crystal & symmetry & functional & remark & result \\
\hline
hexagonal CsCdP & P6₃/mmc & DFT (PBEsol) & without LO-TO splitting & highest phonon wavenumber at q = 0 (without LO–TO splitting) 269 1/cm \\
hexagonal Mo₃Rh & P6₃/mmc & HSE06 hybrid DFT & - & density of states N(E) averaged over approximately EF ± 0.2 eV 0.927 states/eV per atom \\